monoclinic BiAuO2 (P2_1/m) was studied in DFT-HSE06, where its calculated VBM–CBM gap equals 1.85 eV.
Cu3GaBr2Cl4 (P31m) was studied in DFT-HSE06, where its calculated minimum vertical gap between the valence and conduction bands equals 2.74 eV.
hexagonal thallium(I) orthoborate (P6_3/m) was studied in r2SCAN+rVV10, where its formation energy per atom equals -1.46 eV atom⁻¹.
cubic Sr4Bi3 (I-43d) was studied in PBEsol, Reuss's bound at 300 K, where its PBEsol-calculated K_Reuss at 300 K equals 29.6 GPa.
Within DFT-r2SCAN, tetragonal strontium carbodiimide (I4/mcm) is found to have a calculated density of 3.80 g/cm3, an energy above the convex hull of competing phases of 30 meV/atom and an atomisation energy per atom of 5.70 eV atom⁻¹.
Within DFT-PBEsol, HfBF (P-3m1) is found to have a calculated density of 9.09 g/cm3 and a total DOS at the Fermi energy of 0.16 per eV per atom.
rhombohedral germanium(II) sulfide (R3m) was studied in DFT-PBEsol, where its net magnetization equals 0.00 μB per atom.
Within optB86b-vdW, monoclinic Tl5BiO4 (C2/m) is found to have a volume per atom of 21.2 Å3/atom.